{"formula": "LaPt2ZnGa2", "sg": "P-3m1", "xc": "r²SCAN", "colour CIELAB (L*)": 76, "colour CIELAB (a*)": 4, "colour CIELAB (b*)": 7, "colour CIELAB (C*)": 8}
{"formula": "La4Ag3Si", "sg": "P4/mmm, #123", "xc": "r²SCAN", "colour CIELAB (L*)": 77, "colour CIELAB (a*)": -4, "colour CIELAB (b*)": 5, "colour CIELAB (C*)": 7}
{"formula": "NiCu12Au3", "sg": "P4/mmm, #123", "xc": "r²SCAN", "colour CIELAB (L*)": 85, "colour CIELAB (a*)": 0.00, "colour CIELAB (b*)": 8, "colour CIELAB (C*)": 8}
{"formula": "HfCoRuIn", "sg": "F-43m, #216", "xc": "r²SCAN", "colour CIELAB (L*)": 76, "colour CIELAB (a*)": 3, "colour CIELAB (b*)": 11, "colour CIELAB (C*)": 11}
{"formula": "Y4Ga12Ge", "sg": "Im-3m", "xc": "r²SCAN", "colour CIELAB (L*)": 87, "colour CIELAB (a*)": 1, "colour CIELAB (b*)": 2, "colour CIELAB (C*)": 3}
{"formula": "ScNbP", "sg": "Pnma, #62", "xc": "r²SCAN", "colour CIELAB (L*)": 76, "colour CIELAB (a*)": 1, "colour CIELAB (b*)": 5, "colour CIELAB (C*)": 5}
{"formula": "Sc6P5", "sg": "C2/m", "xc": "r²SCAN", "colour CIELAB (L*)": 71, "colour CIELAB (a*)": 0.00, "colour CIELAB (b*)": 0.00, "colour CIELAB (C*)": 1}
{"formula": "Zr2Rh2Ge", "sg": "C2/c, #15", "xc": "r²SCAN", "colour CIELAB (L*)": 78, "colour CIELAB (a*)": 3, "colour CIELAB (b*)": 3, "colour CIELAB (C*)": 4}